r²SCAN+U gives monoclinic FeThI5Br (Cc) (remark: the magnetic order is undecided) a site magnetic moment (max.) of 3.66 μ_B, a saturation magnetic polarisation Js of 0.00 T and an energy gain of the FM state over the most stable alternative spin configuration of 0.0 meV per magnetic atom.